Calculated properties

InAs2Te(310) in P4/mmm by r2SCAN+rVV10 (remark: perhaps lowered by a distortion) => surface formation energy 0.2 J/m2
Ba3BiO(211) in Pm-3m by r2SCAN+rVV10 => surface formation energy 0.5 J/m2
Th2Mo2C3(31-1) in C2/m by r²SCAN => surface formation energy 1.5 J/m2
NiIr3(213) in I4/mmm by r2SCAN+rVV10 => surface formation energy 3.2 J/m2
ScHf6N8(100) in Fm-3m by r²SCAN => surface formation energy 1.6 J/m2
Cu2Ga2Te3Se in C2, (210) surface by r2SCAN+rVV10 => surface formation energy 0.6 J/m2
CuP3O9 in P212121, (001) surface by r2SCAN+U => surface formation energy 0.5 J/m2
FeZn7(110) in Fm-3m by r²SCAN => surface formation energy 1.0 J/m2
MgHgTe2 in R3m, (01-15) surface by r2SCAN+rVV10 (remark: may be polar) => surface formation energy 0.4 J/m2
HfZr7 in Immm, (013) surface by r²SCAN => surface formation energy 1.9 J/m2
Hf2TiO6(311) in Pbcn by r²SCAN => surface formation energy 1.3 J/m2
Fe3Ir8(112) in C2/m by r²SCAN => surface formation energy 2.5 J/m2